{"compound": "cubic antiperovskite Ca₃SbN", "system": "temperature: 300, doping: 20", "method": "r2SCAN with spin-orbit coupling", "transport effective mass of electrons for n = 10²⁰ cm⁻³ at room temperature [m_0]": 0.35, "maximum n-type power factor at room temperature (τ = 10 fs) [μW/(cm K²)]": 5.3, "best-axis power factor S²σ at optimal electron doping at room temperature for a relaxation time of 10 fs [μW/(cm K²)]": 5.3, "hole conductivity effective mass m*c (p = 10²⁰ cm⁻³, T = 300 K) [m_0]": 0.37, "p-type power factor maximised over carrier concentration at room temperature for a 10 fs scattering time [μW/(cm K²)]": 3.5, "p-type PF_max (best axis, 300 K, τ = 10 fs) [μW/(cm K²)]": 3.5}
{"compound": "BaCu2Sb2", "space_group": "P4/nmm", "method": "r2SCAN meta-GGA", "total magnetic moment per atom [μB per atom]": 0.0}